According to HSE06+D3, orthorhombic NaHgCl3 (sodium trichloromercurate) (Pnma) has a net magnetic moment of 0.0 μB per atom.
At the GGA-PBEsol level, orthorhombic Ca1 Ge3 Th1 (Immm) shows a net magnetic moment of 0.0 μB per atom.
At the r²SCAN+rVV10 level, rutile titanium dioxide (P4_2/mnm) shows a net magnetic moment of 0.0 μB per atom.
At the r²SCAN+rVV10 level, ThSb2 (P4/nmm) shows a net magnetic moment of 0.0 μB per atom.